First-principles data

rhombohedral YAuS2 (space group R-3m, #166) by DFT (r2SCAN) → magnetization M 0.00 μB per atom
monoclinic Fe5O7 (space group Cm, #8) by r2SCAN+U → formation enthalpy -1.54 eV per atom